r²SCAN + T-matrix and Boltzmann transport predicts that Cd substituting for C (Cd_C) in 3C-SiC (F-43m) (charge +4, no free-carrier scattering, 1e20 defects/cm³, 300 K, relaxation-time approximation) (remark: this method missed its lab check on dopants that give free carriers; the defect's scattering is probably a little low) has a ν at 50% cumulative κL of 5.1 THz and a Λph at 50% cumulative κph of 230 nm.